Simulation summary

ordered Cd0.8Zn0.2Te (No. 119); Stillinger-Weber (force field); lowest zone-center optical phonon frequency (negative if imaginary): 37.96 cm⁻¹
SnSeTe (No. 164); rVV10; volume: 29.3 Å³ per atom
Sb4AlNAs4 (No. 82), uniaxial [110] strain of +1%, laterally clamped; r2SCAN; DOS near EF (about ±0.2 eV): 0.070 states/eV per atom; strain-induced change in total energy: 0.445 meV/atom; uniaxial stress σ (positive in tension): 0.577 GPa
YSc2Pd3 (No. 123); r2SCAN; ρλ along the c-axis: 9.447 10⁻¹⁶ Ω m²
Pd3Ni3GeSi2 (No. 174); HSE06; theoretical band gap: 0.00 eV
SrTiSi2O7 (Cmcm), +1.5% uniaxial strain along [001], other dimensions held; GW (G0W0@HSE06); theoretical band gap: 7.28 eV
Sc4Sb3Se (No. 65); r2SCAN; volume: 24.2 Å³ per atom
Y2AlN3 (No. 71), +0.8% isotropic strain within the (010) plane; optB86b-vdW; strain-induced change in total energy: 1.682 meV/atom; average in-plane stress (tensile positive): 2.883 GPa
MgMnSn (P4/nmm); TM; DOS near EF (about ±0.2 eV): 0.606 states/eV per atom; spin polarization near the Fermi level: -33.56 %; maximum local spin moment: 3.546 Bohr magnetons
ZnAg2TiS4 (No. 82); r2SCAN; volume: 21.8 Å³ per atom
Sr2Ag3In (No. 8), at 3 GPa; HSE06; theoretical band gap: 0.00 eV
LaAg2Al2 (No. 139); HSEsol (remark: without LO-TO splitting); top zone-centre optical mode: 346 cm⁻¹
Mg2Pb2SnS5 (No. 160), +2.4% uniaxial strain parallel to [0001]; MACE-MPA-0 (machine-learned potential); strain-induced change in total energy: 3.043 meV/atom; uniaxial stress σ (positive in tension): 1.819 GPa
Zr3Au2In (No. 123); HSE06; lowest zone-center optical phonon frequency (negative if imaginary): 58.89 cm⁻¹
ScAgCuIn (F-43m), +2% biaxial strain in the (001) plane; SG4; volume: 17.5 Å³ per atom
ordered In0.2Ga0.4Al0.4As (No. 8); PBEsol; ΔHf: -0.33 eV atom⁻¹
As2O3 (P31c); r2SCAN; εs: 8.4; vs experimental value: As2O3 (senarmontite type, Fd-3m): static permittivity 3.3
CoGaSn (No. 216); PBEsol; electron-phonon resistivity at 300 K: 13.3 uOhm cm
ordered K0.5Li0.5BeAs (No. 164); PET-OMAD-S+D3(BJ) (machine-learned potential) (remark: doubtful: it relaxed to a cell whose proportions differ from the given one's by over 8%); bulk modulus K: 54 GPa
Ti6Al2C (No. 225); HSE06; magnetic moment: 0.30 μ_B/atom
Ba3Zn2P4 (No. 12); PBEsol; bulk modulus K: 51 GPa
beryllium oxide (No. 136), +1% uniaxial strain parallel to [110]; Tersoff (force field); strain-induced change in total energy: 0.764 meV/atom; uniaxial stress σ (positive in tension): 2.521 GPa
BaMoN2 (No. 129); r2SCAN; ΔHf: -0.64 eV atom⁻¹
MoVS2Se2 (P3m1), at 4 GPa; rVV10; volume: 18.3 Å³ per atom
V2PdSi2 (No. 71); HSE03; DOS near EF (about ±0.2 eV): 0.381 states/eV per atom
Pb3SnSe3Te (R3m), -3% biaxial strain in the (0001) plane, other dimensions held; PET-OMat-S (machine-learned potential) (remark: without LO-TO splitting); top zone-centre optical mode: 162 cm⁻¹
GaAlBN3 (No. 44); HSE06; theoretical band gap: 4.22 eV
Mg6AuGa (No. 139); optB86b-vdW; ΔHf: -0.19 eV atom⁻¹
ordered Ba0.5Sr0.5MnSnSb (No. 38); LDA; magnetic moment: 0.93 μ_B/atom
BaPdSiGe2 (No. 107); r2SCAN+SOC; volume: 21.1 Å³ per atom
lanthanum oxytelluride (No. 139); HSE06; theoretical smallest direct gap: 3.079 eV
Ni2Te (Cmcm); r2SCAN+rVV10 (remark: without LO-TO splitting); top zone-centre optical mode: 278 cm⁻¹